{"formula": "RbTlI2", "sg": "R-3m", "case": "(10-10) slab, film 5.8 angstroms in thickness", "xc": "optB88-vdW", "remark": "doubtful: it includes the strain energy of another functional's geometry", "surface formation energy [J m-2]": 0.26}
{"formula": "Nb4W3Mo2", "sg": "P-3m1", "case": "(10-10) slab, film 11.7 angstroms in thickness", "xc": "r²SCAN+SOC", "remark": "doubtful: it includes the strain energy of another functional's geometry", "surface formation energy [J m-2]": 3.22}
{"formula": "V5W2Cr", "sg": "I4/mmm", "case": "(100) slab, film 8.5 angstroms in thickness", "xc": "MACE-MPA-0 (machine-learned potential)", "surface formation energy [J m-2]": 2.67}
{"formula": "Ba2IrPdIn4", "sg": "Amm2", "case": "(110) slab, film 9.8 angstroms in thickness", "xc": "r²SCAN+D3(BJ)-ATM", "remark": "doubtful: it includes the strain energy of another functional's geometry", "surface formation energy [J m-2]": 1.03}
{"formula": "Fe3Pt2Ni", "sg": "P4/mmm", "case": "(110) slab, film 5.6 angstroms in thickness", "xc": "EAM (force field)", "surface formation energy [J m-2]": 2.39}
{"formula": "PdSn", "sg": "P63/mmc", "case": "(10-10) surface, 7.1 Å film", "xc": "PET-MAD-S 1.6 (machine-learned potential)", "remark": "doubtful: the cell isn't fully relaxed", "surface formation energy [J m-2]": 0.95}
{"formula": "Nb2Ir2In", "sg": "P4/mbm", "case": "(100) slab, film 7.7 angstroms in thickness", "xc": "HSE06 hybrid DFT", "remark": "doubtful: it includes the strain energy of another functional's geometry", "surface formation energy [J m-2]": 2.44}
{"formula": "Y2InN", "sg": "Cmcm", "case": "(110) surface, 10.3 Å film", "xc": "PET-MAD-S 1.6 (machine-learned potential)", "surface formation energy [J m-2]": 1.37}